rev-vdW-DF2 gives GaEt3 adsorbed on Ru(0001), with a quarter layer of O in hcp hollows (2×2) (coverage 0.99 per nm², reacted: split into GaC4H10 (on Ru) and C2H5 (on Ru), 1 Ga-C bond opened) (remark: not checked against measurements; other products may be lower) a reactive adsorption energy relative to the gas-phase molecule (negative = exothermic) of -2.19 eV.

ωB97M-V//r2SCAN+rVV10 gives HCl adsorbed on hydroxylated monoclinic HfO2(-111), with 2.3 terminal OH and 2.3 bridging OH per nm² (coverage 0.76 per nm², reacted: split into Cl (on Hf) and H (on O), 1 Cl-H bond opened) (remark: not checked against measurements; other products may be lower) a reactive adsorption energy relative to the gas-phase molecule (negative = exothermic) of -1.65 eV.

rev-vdW-DF2//r2SCAN+rVV10 gives SiH2Cl2 adsorbed on the hydroxylated bixbyite In2O3 (111) surface (3.4 bridging OH nm⁻²) (coverage 0.56 per nm², reacted: split into SiHCl2 (on O) and H (on O), 1 Si-H bond opened) (remark: not checked against measurements; electrons probably enter the slab's conduction band, so it's sensitive to the cell and method; other products may be lower) a reactive adsorption energy relative to the gas-phase molecule (negative = exothermic) of -1.70 eV.

vdW-DF2 predicts that O2 on clean CoSi2(111) with a Si-Co-Si trilayer termination (coverage 0.91 per nm², reacted: split into 2 × O (on Si), 1 O-O bond opened) (remark: not checked against measurements; other products may be lower) has a reactive adsorption energy relative to the gas-phase molecule (negative = exothermic) of -5.92 eV.

HSE06-D3//r2SCAN+rVV10 predicts that CO2 adsorbate on non-crystalline Al2O3 with an areal density of 7.2 OH groups per nm² (coverage 0.90 per nm², reacted: CHO3 (with OH from the surface, on Al)) (remark: not checked against measurements; one small patch, and a learned potential made the glass; the surface is metastable, as it has a lower form; other products may be lower) has a reactive adsorption energy relative to the gas-phase molecule (negative = exothermic) of -0.79 eV.

HSE06-D3//r2SCAN+rVV10 gives HfCp(NMe2)3 adsorbed on bare AlN(10-10) (coverage 0.59 per nm², reacted: split into HfC9H17N2 (on Al and N) and C2H6N (on Al), 1 Hf-N bond opened) (remark: not checked against measurements; other products may be lower) a reactive adsorption energy relative to the gas-phase molecule (negative = exothermic) of -5.66 eV.

RPBE gives the H2S adsorption complex on clean Mo(110) (coverage 0.89 per nm², reacted: split into S (on Mo) and 2 × H (on Mo), 2 S-H bonds opened) (remark: the same calculation in r2SCAN+rVV10 missed its lab check; other products may be lower) a reactive adsorption energy relative to the gas-phase molecule (negative = exothermic) of -3.80 eV.

ωB97M-V//r2SCAN+rVV10 gives HCHO on α-cristobalite SiO2(101) with 4.9 single silanols per nm² (coverage 0.61 per nm², reacted: CH3O2 (with OH from the surface, on Si)) (remark: the same calculation in r2SCAN+rVV10 missed its lab check; other products may be lower) a reactive adsorption energy relative to the gas-phase molecule (negative = exothermic) of -0.97 eV.

RPBE-D3//r2SCAN+rVV10 gives GeH4 adsorbed on bare rutile SnO2(110) (coverage 0.78 per nm², reacted: split into GeH3 (on O) and H (on O), 1 Ge-H bond opened) (remark: not checked against measurements; electrons probably enter the slab's conduction band, so it's sensitive to the cell and method; depends on the slab's thickness; other products may be lower) a reactive adsorption energy relative to the gas-phase molecule (negative = exothermic) of -2.37 eV.

r2SCAN+rVV10 gives AlHMe2 adsorbed on hydroxylated anatase TiO2(001), with 4.7 terminal OH per nm² (coverage 0.78 per nm², reacted: split into AlCH3 (on O) and CH4 (unbound), 1 Al-H and 1 Al-C bonds opened and 1 C-H bond formed) (remark: not checked against measurements; electrons probably enter the slab's conduction band, so it's sensitive to the cell and method; the real surface's reconstruction is left out; counts from the monomer, though the vapour can be largely dimers; other products may be lower) a reactive adsorption energy relative to the gas-phase molecule (negative = exothermic) of -2.86 eV.

RPBE-D3//r2SCAN+rVV10 gives GaMe3 adsorbed on bare β-Ga2O3(010) (coverage 0.73 per nm², reacted: split into GaC2H6 (on O) and CH3 (on Ga), 1 Ga-C bond opened) (remark: not checked against measurements; the surface is metastable, as it has a lower form; other products may be lower) a reactive adsorption energy relative to the gas-phase molecule (negative = exothermic) of -2.86 eV.

ωB97M-V//r2SCAN+rVV10 predicts that clean amorphous InGaZnO4 with adsorbed H2S (coverage 0.86 per nm², reacted: split into SH (on Zn) and H (on O), 1 S-H bond opened) (remark: not checked against measurements; one small patch, and a learned potential made the glass; other products may be lower) has a reactive adsorption energy relative to the gas-phase molecule (negative = exothermic) of -2.07 eV.

rev-vdW-DF2//r2SCAN+rVV10 gives Ti(NMe2)4 adsorbed on Ge(100)-(2×1), with one Cl on each dimer atom (coverage 0.78 per nm², reacted: split into TiC6H18N3Cl (with Cl from the surface, unbound) and C2H6N (on Ge), 1 Ti-N bond opened) (remark: not checked against measurements; other products may be lower) a reactive adsorption energy relative to the gas-phase molecule (negative = exothermic) of -1.26 eV.

r2SCAN+rVV10 gives F2 on a β-Si3N4(0001) substrate with NH2 and NH areal densities of 6.0 and 6.0 nm⁻², respectively (coverage 0.67 per nm², reacted: split into NH2F (with NH2 from the surface, unbound) and F (on Si), 1 F-F bond opened) (remark: not checked against measurements) a reactive adsorption energy relative to the gas-phase molecule (negative = exothermic) of -4.14 eV.

HSE06-D3//r2SCAN+rVV10 predicts that B2H6 adsorbed on the clean, buckled-dimer Si(100)-p(2×2) surface (coverage 0.85 per nm², reacted: 1 of its B on 1 Si, 1 of its H on 1 Si, rearranged, and in the adsorbate 1 B-H bond opened) (remark: the same calculation in r2SCAN+rVV10 missed its lab check; other products may be lower) has a reactive adsorption energy relative to the gas-phase molecule (negative = exothermic) of -1.32 eV.

vdW-DF2 predicts that HF adsorbed at the bare (110) facet of IrO2 (coverage 0.83 per nm², reacted: split into F (on Ir) and H (on O), 1 F-H bond opened) (remark: the same calculation in r2SCAN+rVV10 missed its lab check; the thin slab distorts) has a reactive adsorption energy relative to the gas-phase molecule (negative = exothermic) of -1.97 eV.

ωB97M-V//r2SCAN+rVV10 predicts that atomic O adsorbed on GaAs(100)-(2×2), ending in As dimers with one H each (coverage 0.78 per nm², reacted: OH (with H from the surface, on As)) (remark: not checked against measurements; other products may be lower) has a reactive adsorption energy relative to the gas-phase molecule (negative = exothermic) of -4.85 eV.

vdW-DF2 gives PhSH adsorbed on bare W(110) (coverage 0.88 per nm², reacted: split into C6H5S (on W) and H (on W), 1 S-H bond opened) (remark: the same calculation in r2SCAN+rVV10 missed its lab check; other products may be lower) a reactive adsorption energy relative to the gas-phase molecule (negative = exothermic) of -2.65 eV.

r2SCAN+rVV10 gives CO adsorbate on dimerized Si0.5Ge0.5(100), 2×1 reconstruction, every dimer atom carrying exactly one H (coverage 0.82 per nm², reacted: its C on 1 Ge and 1 Si, inserted into a surface bond, and in the surface 1 Ge-Si bond opened) (remark: not checked against measurements; one random arrangement of the alloy; other products may be lower) a reactive adsorption energy relative to the gas-phase molecule (negative = exothermic) of -0.23 eV.

rev-vdW-DF2 gives the BI3 adsorption complex on clean Cu(111) (coverage 1.14 per nm², reacted: split into BI (on Cu) and 2 × I (on Cu), 2 B-I bonds opened) (remark: the same calculation in r2SCAN+rVV10 missed its lab check; other products may be lower) a reactive adsorption energy relative to the gas-phase molecule (negative = exothermic) of -2.99 eV.

rev-vdW-DF2//r2SCAN+rVV10 gives SiCl4 on hydroxylated m-ZrO2(-111) (2.3 terminal OH, 2.3 bridging OH, 2.3 H2O per nm²) (coverage 0.75 per nm², reacted: split into SiCl3 (on O) and Cl (on Zr), 1 Si-Cl bond opened) (remark: not checked against measurements; other products may be lower) a reactive adsorption energy relative to the gas-phase molecule (negative = exothermic) of -2.00 eV.

HSE06-D3//r2SCAN+rVV10 gives HF adsorbed on bare bixbyite Y2O3(111) (coverage 0.52 per nm², reacted: split into F (on Y) and H (on O), 1 F-H bond opened) (remark: not checked against measurements) a reactive adsorption energy relative to the gas-phase molecule (negative = exothermic) of -2.92 eV.

r2SCAN+rVV10 gives GeH4 adsorbed at the bare (110) facet of NiAl (coverage 1.08 per nm², reacted: split into GeH3 (on Ni) and H (on Ni), 1 Ge-H bond opened) (remark: this method missed its lab check; other products may be lower) a reactive adsorption energy relative to the gas-phase molecule (negative = exothermic) of -1.41 eV.

rev-vdW-DF2 gives O3 adsorbate on a bare β-Mo2N(001) slab (coverage 0.69 per nm², reacted: split into 3 × O (on Mo), 2 O-O bonds opened) (remark: the same calculation in r2SCAN+rVV10 missed its lab check; the surface is metastable, as it has a lower form; other products may be lower) a reactive adsorption energy relative to the gas-phase molecule (negative = exothermic) of -10.93 eV.

rev-vdW-DF2 predicts that Ga(CH3)3 on bare Rh(111) (coverage 1.01 per nm², reacted: split into GaCH3 (on Rh) and 2 × CH3 (on Rh), 2 Ga-C bonds opened) (remark: the same calculation in r2SCAN+rVV10 missed its lab check) has a reactive adsorption energy relative to the gas-phase molecule (negative = exothermic) of -2.62 eV.

RPBE-D3//r2SCAN+rVV10 predicts that AlCl3 on wurtzite ZnO(0001) fluorinated with 5.6 nm⁻² bridging F (coverage 0.92 per nm², reacted: split into AlCl2 (on F and Zn) and Cl (on Zn), 1 Al-Cl bond opened) (remark: not checked against measurements; the slab has an unscreened polarization field; counts from the monomer, though the vapour can be largely dimers; other products may be lower) has a reactive adsorption energy relative to the gas-phase molecule (negative = exothermic) of -3.63 eV.

rev-vdW-DF2 gives hexafluorobutadiene adsorbed on TiN(111), with a full layer of O in the places of the next N, and H on one O in three (coverage 1.08 per nm², reacted: split into C4HF5 (with H from the surface, unbound) and HF (with H from the surface, unbound), 1 C-F bond opened) (remark: not checked against measurements; an idealized termination; other products may be lower) a reactive adsorption energy relative to the gas-phase molecule (negative = exothermic) of -2.27 eV.

optB88-vdW gives CoCp(CO)2 adsorbed on bare C54-TiSi2(001) (coverage 0.64 per nm², reacted: split into CoC5H5 (on Si and Ti), CO (on Ti) and CO (on Si and Ti), 2 Co-C bonds opened) (remark: not checked against measurements; the thin slab distorts; the surface is metastable, as it has a lower form; other products may be lower) a reactive adsorption energy relative to the gas-phase molecule (negative = exothermic) of -3.61 eV.